Calculations on Pd2P4SO11 (P2) with PBEsol yield a ΔE_f of -1.6 eV/atom.
With SCAN, we obtain for Cr3Si-type V3Pt an average DOS within approximately ±0.2 eV of the Fermi level of 1.326 states/eV per atom.
Calculations on YCdCu (I4mm) with PBEsol yield a computed band gap E_g of 0.0 eV.
Calculations on Ag (Fm-3m) with LDA yield an average DOS within approximately ±0.2 eV of the Fermi level of 0.255 states/eV per atom, an average Fermi velocity of 14.39 10⁵ m/s, a direction-averaged ω_p of 9.368 eV and a ⟨ρλ⟩ (orientational average) of 8.159 10⁻¹⁶ Ω m². Experimentally, it has a plasma energy of 9.2 eV (Drude fit with constant interband permittivity).